A boron atom occupying a carbon lattice site complexed with an aluminum atom occupying a silicon lattice site in 4H-SiC (4H polytype, charge +1, spin 1/2, on the hexagonal site of Si and the quasi-cubic site of C, about Cs symmetry, nucleus: C with 4 Si at 1.89 to 1.91 Å, 2.85 Å from the atom with the most spin, mean of 2 alike) was studied in HSE06 hybrid DFT (remark: this charge is never the stable one; probably depends on the cell's size), where its isotropic ¹³C hyperfine coupling constant equals 5.88 MHz, its ¹³C anisotropic hyperfine parameter b (A∥ = a + 2b) equals 4.27 MHz, its Voronoi spin population of the atom equals 0.039 electrons, its spin-up minus spin-down s occupation in the atom's PAW sphere equals 0.002 electrons and its p-orbital spin population in the atom's PAW sphere equals 0.024 electrons.